wurtzite GaN co-doped with Zn (37.5% of cation sites) and W (12.5% of cation sites), unstressed, disorder represented by a single Ga24Zn18W6N48 quasirandom cell / DFT-LDA (remark: not checked against measurements) / lattice constant a: 3.208 Å / lattice constant c: 5.188 Å
wurtzite Zn0.67Mg0.33O with 8.33% of the anions replaced by S, unstressed, disorder represented by a single Zn32Mg16O44S4 quasirandom cell / r2SCAN+rVV10 (remark: not checked against measurements) / lattice constant a: 3.282 Å / lattice constant c: 5.244 Å
GaN:Li,Nb (16.7 and 16.7 cat%, respectively), layered hexagonal structure with the layers fixed flat, unstressed, disorder represented by a single Ga32Li8Nb8N48 quasirandom cell / DFT-LDA (remark: not checked against measurements) / lattice constant a: 3.349 Å / lattice constant c: 4.547 Å
GaN:Zn,Ti (8.33 and 8.33 cat%, respectively), layered hexagonal structure with the layers fixed flat, on a wurtzite-phase (0001) template at -2% epitaxial strain, single quasirandom Ga40Zn4Ti4N48 supercell / DFT-LDA (remark: not checked against measurements) / lattice constant a: 3.106 Å / lattice constant c: 5.115 Å
Ga/Lu co-doped rocksalt AlN with 12.5% Ga and 12.5% Lu on the cation sites, unstressed, disorder represented by a single Al36Ga6Lu6N48 quasirandom cell / DFT (PBEsol) (remark: not checked against measurements) / lattice constant a: 4.179 Å
polar Pca2₁ phase of HfO2 with 6.25 cat.% Mg and compensating vacancies on 3.12% of O sites, (111) film, biaxial strain ε = -2%, one quasi-random cation arrangement in a Hf30Mg2O62 cell / DFT-LDA (remark: not checked against measurements) / lattice constant a: 5.125 Å / lattice constant b: 4.954 Å / lattice constant c: 4.975 Å
NaTaO3 in its perovskite form, coherently strained (110) film, biaxial ε∥ = 0%, P-1 symmetry, referred to pseudocubic axes with b ≥ a / r2SCAN+rVV10 (remark: not checked against measurements) / lattice constant a: 3.865 Å / lattice constant b: 3.872 Å / lattice constant c: 3.867 Å / volume per formula unit: 57.87 Å³ / mean bond angle at the anions that join octahedra: 155.5 degrees / largest deviation of a cell angle from 90°: 0.4 degrees